Calculated properties

- Ag3CuMo2Te8 [F222]: SevenNet-0 (machine-learned potential) (remark: doubtful: it includes the strain energy of another functional's geometry) energy relative to the composition-weighted average of Cu2MoTe4 and Ag2MoTe4 in their P-42m forms -2.632 meV per atom
- CuAgMoTe4 [P222]: rev-vdW-DF2 energy relative to the composition-weighted average of Cu2MoTe4 and Ag2MoTe4 in their P-42m forms -0.660 meV per atom